Calculated properties

Si2H6 adsorbed on Mo(110) precovered with 10.7 F per nm² (1.12 nm² cell) was studied in RPBE//rev-vdW-DF2 (remark: the same calculation in rev-vdW-DF2 missed its lab check on clean surfaces; the layer rearranges into a higher form than its reference, and a lower one may exist; an adsorbed state may be short-lived; it may split as it lands; the layer has a lower arrangement that the search missed), where its adsorption energy ΔE_ads (exothermic negative) equals 0.24 eV.
the aqueous half-reaction [Fe(C3H4N2)(H2O)5]³⁺ + e⁻ ⇌ [Fe(C3H4N2)(H2O)5]²⁺ (ligand, in any protonation state: imidazole) was studied in r2SCAN-D4/SMD//B3LYP-D4 with 12 explicit outer waters (remark: the method's mean absolute error on like measurements is 0.30 V), where its standard half-cell reduction potential versus SHE equals 0.45 V.
MoO(NH)Cl3* dissociation to MoOCl3* + NH* on β-Mo2N(001) (Mo/N termination) was studied in rev-vdW-DF2 (remark: this method puts whole depositions too far uphill), where its reaction energy for separately adsorbed reactants and products equals -0.74 eV.
AlMe3 adsorbed on bare rutile SnO2(110) (coverage 0.78 per nm², intact) was studied in HSE06-D3//r2SCAN+rVV10 (remark: not checked against measurements; the gap nearly closes, so it's sensitive to the cell and method; depends on the slab's thickness; counts from the monomer, though the vapour can be largely dimers; at best metastable, as a reacted form is lower in r2SCAN+rVV10), where its adsorbate binding energy Eb (more negative = stronger binding) equals -1.77 eV.
One H2 molecule in glassy AlN (lowest-energy solute site in one amorphous cell, centred 2.37 Å from the nearest atom of the solute-free host, minimum solute–host separation r(H–N) = 2.21 Å) was studied in rev-vdW-DF2 on r2SCAN+rVV10 geometries (remark: not checked against measurements; a learned potential made the glass; for the intact gas, which may also react with the glass), where its binding energy of the dissolved species in the host (free gas as zero, negative if bound) equals 0.18 eV.
Within r2SCAN with HSE06 band edges, interstitial O in α-Si3N4 (P31c) (in the growth that favours it most, with chemical potentials relative to the elements of -3.87 eV for O) (remark: a lower state may be missing; not checked against measurements) is found to have a ΔEf(q = +1) with the Fermi energy at the VBM of 4.44 eV, a ΔEf(q = 0) with the Fermi energy at the VBM of 5.47 eV, a ΔEf(q = -1) with the Fermi energy at the VBM of 8.17 eV, a ΔEf(q = -2) with the Fermi energy at the VBM of 10.77 eV and an E_form (EF at midgap) of 4.64 eV.
Within HSE06, the H_C defect in 3C-SiC is found to have a (3+/+) defect level above the top of the valence band of 0.89 eV, a (3+/+) defect level below the bottom of the conduction band of 1.34 eV, a (+/0) defect level above the top of the valence band of 2.04 eV and a (+/0) defect level below the bottom of the conduction band of 0.18 eV.
A Ga atom (bonded to 5 O at 1.90 to 1.97 Å) in amorphous In-Ga-Zn oxide (In:Ga:Zn = 2:2:1) (defect-free, quenched sample 3) was studied in r2SCAN with semicore states (remark: such values missed their lab check; a learned potential made the glass), where its ⁷¹Ga quadrupole coupling C_Q (eQV_zz/h) equals 14.9 MHz.
Within r2SCAN+rVV10//rev-vdW-DF2, CHCHCCCHC* → CHCHC* + CCHC* on Ir(211) (remark: not checked against measurements) is found to have a reaction energy for separately adsorbed reactants and products of -0.62 eV.
The F_i defect in c-BN (lowest-energy state along the hop path) was studied in PBEsol (remark: depends on the cell's size; not checked against measurements), where its relaxation volume ΔV_rel of the +1 charge state, Fermi energy at the valence band edge equals 10.4 Å3 and its Ω_rel for q = +1 with EF at the conduction-band minimum equals 10.9 Å3.
Within HSE06, an N dangling bond (backed by two Si) near the interface of nitrided SiO2 on Si(001) (2.0 Å into the amorphous SiO2 from interface 2) (remark: one site in one model; this method missed its lab check) is found to have an A_iso(14N) of the atom with the highest spin population, q = 0 of 24.8 MHz.
Within r2SCAN+rVV10, the reaction Et2S → C2H5S* + C2H5* (Et2S = diethyl sulfide) on clean copper (111) surface (0.88 nm² periodic slab model) (remark: not checked against measurements) is found to have an energy change from isolated reactants to adsorbed products, surface annealed of -1.25 eV.
Within LAK with a full core hole on r2SCAN geometries, an O atom (neighbours Ga at 1.88 Å (which has 4 O), Ga at 1.94 Å (5 O), In at 2.12 Å (5 O); 2.93 Å from the defect) at an O vacancy (charge 0; the missing O was bonded to 3 In and 1 Ga; nearest metals Ga at 1.6 Å, In at 1.9 Å, In at 2.4 Å, In at 2.5 Å and In at 3.7 Å) in amorphous In-Ga oxide (In:Ga = 3:1) (1 eV broadening, energy scale calibrated to ZnO's measured peak) (remark: such values missed their lab check; a learned potential made the glass) is found to have an O K-edge onset energy (σ = 0.25 Mb) of 531.40 eV, an O K-edge XAS intensity-weighted average energy (IWAE, 528–548 eV) of 539.16 eV, a location of the 1st of 5 maxima in the O K-edge absorption cross-section of 532.8 eV, a position of the 2nd of 5 oxygen K-edge absorption peaks of 534.7 eV, an oxygen K-edge NEXAFS peak position (3rd peak out of 5) of 539.7 eV and a photon energy of the 4th of 5 absorption maxima at the oxygen K edge of 541.6 eV.
Within transition-state theory with Eckart tunneling on PBE0-D3(BJ)//ωB97X-D3(BJ), the abstraction HfCl4(g) + CH3(g) → HfCl3(g) + CH3Cl(g) (remark: not checked against measurements; strong spin-orbit coupling is left out) is found to have a log10 k at 100 °C (high-pressure limit, k in cm³ molecule⁻¹ s⁻¹) of -28.7, a log10 k at 200 °C (high-pressure limit, k in cm³ molecule⁻¹ s⁻¹) of -24.5, a log10 k at 300 °C (high-pressure limit, k in cm³ molecule⁻¹ s⁻¹) of -22.1 and a log10 k at 400 °C (high-pressure limit, k in cm³ molecule⁻¹ s⁻¹) of -20.5.
Within r2SCAN + one-dimensional multiphonon theory with HSE06 coupling, Ir on Ga's site in wurtzite GaN (P63mc) (net spin 2 μB at charge 0 and 3 μB at charge -1) (remark: such values missed their lab check badly, and real capture can be far faster) is found to have an electron-capture cross section of the 0 charge state at room temperature, direct multiphonon process of 5.2e-16 cm².
Within r2SCAN on r2SCAN+rVV10 geometries, a surface Ti atom (bonded to 8 Si, and to Cl of the adsorbate; 0.1 Å above the adsorbate-free surface's top heavy atom; one of 3 alike) beside intact adsorbed BCl3 on clean (001)-oriented C54 TiSi2 surface (adsorbed at an areal density of 0.64/nm²) (remark: the thin slab distorts; the surface is metastable, as it has a lower form) is found to have a ground-state Bader charge of Ti of 1.30 e and a Bader charge on core-ionised Ti, counting the hole's positive charge of 0.90 e.
Within PBE0-D3(BJ), gaseous HfCl2(OiPr)2 is found to have a r(Hf-Cl) between the central atom and the ligand of 2.352 Å, a r(Hf-O) between the central atom and the ligand of 1.879 Å, an IAO atomic charge at the Hf center of 1.40 e and a Q_Bader of the central Hf of 2.56 e.
Within rev-vdW-DF2, N/Ti-terminated TiN(100) with additional N adatoms on top (periodic surface cell of 1.07 square nanometres) is found to have a φ (coverage 0.9 nm⁻²) of 3.51 eV and an average net Bader charge on each adsorbate at 0.9 nm^-2 of -0.76 e.
Within transition-state theory on rev-vdW-DF2//r2SCAN+rVV10, the reaction [C2H5O]* + MoCl5 → Cl* + [C2H5O]MoCl4 at a full inhibitor layer of ethanol (bound by EtOH + OH* → C2H5O* + H2O; 3.4 per nm²) on amorphous MoO3 with 4.1 OH per nm² (a model of molybdenum's native oxide) (1.46 nm² cell, gas at 10 Pa) (remark: not checked against measurements; from a constrained structure, not a true saddle; one patch of a glass that a learned potential made; the products lie above the transition state; with estimated vibrations) is found to have an Ea(from adsorbed state, 400 °C) in the Arrhenius rate law of 0.72 eV, a base-10 logarithm of the unimolecular rate constant from the adsorbed state in s⁻¹ at 400 °C of 7.8 and a log10 of the fraction of impinging molecules that react at 400 °C of -0.9.
Within RPBE on rescaled r2SCAN geometries, a free-standing 0.69 nm thick (100) film of NbAs (I41md) (4 atomic layers, with 2.4 H atoms/nm² adsorbed in an ordered layer on the top face, 300 K, current along [001]) (remark: not checked against measurements; a slightly lower magnetic state may exist; for the clean film: a slightly lower magnetic state may exist) is found to have a G_bal/G_bal,clean along the same crystal direction of 1.03.
Within HSE06, V_O-V_O in hexagonal La2O3 (charge -2, spin 1, on the O site with 6 La at a mean 2.73 Å and the O site with 4 La at a mean 2.39 Å, about Cs symmetry, nucleus: La with 7 O at 2.35 to 2.80 Å, 5.36 Å from the atom with the most spin, mean of 2 alike) (remark: hardly checked against measurements for such a metal; the orbital term is left out, and may be large; the isotropic part lacks core polarization) is found to have an isotropic hyperfine constant a_iso of ¹³⁹La of -7.61 MHz and an anisotropic HF constant b of ¹³⁹La (defined by A∥ = a + 2b) of 0.70 MHz.
Within r²SCAN, an O atom (bonded to 1 In, 1 Ga and 2 Zn; 3.53 Å from the defect) at interstitial H (charge +1; as a hydroxyl; nearest metals Ga at 2.3 Å, In at 2.4 Å, Ga at 2.5 Å, Ga at 2.8 Å and In at 3.0 Å) in amorphous In-Ga-Zn oxide (In:Ga:Zn = 2:1:1) (remark: such values missed their lab check; a learned potential made the glass) is found to have a ¹⁷O quadrupole coupling C_Q (eQV_zz/h) of 3.17 MHz and an EFG asymmetry parameter η of 0.36.
Within PBE0-D3(BJ)//ωB97X-D3(BJ), the gas-phase dissociative electron attachment e⁻ + InMe2(tBu) → InMe2⁻ + tBu (remark: not checked against measurements) is found to have a 0 K thermochemical threshold energy of 0.86 eV.
Within B3LYP-D4/C-PCM with no outer waters, the C2H6NO⁻ anion in water (singlet; ligand, in any protonation state: ethanolamine) is found to have a largest harmonic vibrational wave number ν̃ of 3540 cm⁻¹.